Computed values

Q: What does HSE06 on r²SCAN+rVV10 geometries give for wurtzite-type GaN with yttrium substituted on 33.3% of the cation sites ((0001) film, +2% biaxial strain, Ga32Y16N48 SQS cell, homogeneous polarization switching via the h-BN-like structure) (remark: not checked against measurements)?
A: The ferroelectric switching energy barrier is 256.8 meV per formula unit.

Q: What does ωB97M-V/SMD//B3LYP-D4 with no outer waters give for the aqueous conversion of [In(C2H8N2)2(H2O)2]³⁺ (octahedral, singlet, ligand bound by 4 amine N) to [In(C2H8N2)(C2H9N2)(OH)(H2O)2]³⁺ (octahedral, singlet, ligand bound by 3 amine N, protonated at amine N) (balanced by liquid water; ligand, in any protonation state: ethylenediamine) (remark: not checked against measurements)?
A: The change in standard Gibbs free energy at 25 °C is 19.1 kJ mol⁻¹.

Task: estimate the HSE06 (relaxed in HSE06) result for one added water molecule (whole or as two hydroxyls) in amorphous In2O3 (at a site beside a void where it rests at charge 0 as two hydroxyls, with O bonded to In at 2.14 Å, In at 2.21 Å, In at 2.64 Å, and O bonded to In at 2.25 Å, In at 2.29 Å, In at 2.30 Å) (remark: a learned potential made the glass; not checked against measurements, and a related check on crystals missed; one site in one model; includes a lasting rearrangement of the glass).
Answer: energy of the hydroxyl pair with respect to the undissociated molecule -0.85 eV

Q: What does CCSD(T)//ωB97X-D3(BJ) give for the polar dissociation of an isolated RuO2F2 molecule to RuOF2⁺ and O⁻ by electron impact (remark: not checked against measurements; some of this molecule's thresholds have a large triples correction; a ground state's spin is unsure)?
A: The thermochemical threshold at 0 K is 13.09 eV.

Q: What does scalar-relativistic ωB97M-V give for the germanium–rhodium neutral-atom pair in isolation (lowest state found, impact parameter b = 0, vs. Ecm) (remark: not checked against measurements)?
A: The r_min(E = 1000 eV) is 0.623 Å and the r_min(E = 3000 eV) is 0.4513 Å.

Q: What does B2GP-PLYP-D3(BJ)//ωB97X-D3(BJ) give for the gas-phase dissociative electron attachment e⁻ + nBuOH → CH3CH2CH2CH2O + H⁻ (parent molecule: 1-butanol) (remark: not checked against measurements)?
A: The thermochemical threshold at 0 K is 3.80 eV.

Q: What does PBE0-D3(BJ) give for the gas-phase reaction SiH2(NEt2)2 + NH3 → SiH(NH2)(NEt2)2 + H2 (remark: not checked against measurements; the barrier from the reactants' complex may be much higher)?
A: The single-step enthalpy barrier at 298 K from separated reactants is 124.1 kJ mol⁻¹ and the ΔS_act at 298 K, 1 bar (one step, reactants at infinite separation) is -175 J/(mol K).

Q: What does r²SCAN ΔSCF give for an O atom (neighbours Ga at 1.92 Å (which has 5 O), In at 2.08 Å (4 O), In at 2.10 Å (4 O); 2.61 Å from the defect) at interstitial H (charge -1; as H on metal; nearest metals Zn at 1.6 Å, In at 2.1 Å, Zn at 2.1 Å, Ga at 3.0 Å and In at 3.2 Å) in low-density a-InGaZnO4 (ρ = 4.75 g/cm³) (remark: not checked against measurements; a learned potential made the glass; usually not the lowest form at this charge; without the cell's charged background, about 0.2 eV higher per unit of positive charge)?
A: The O 1s binding energy relative to the average for oxygen in the defect-free film is -0.34 eV.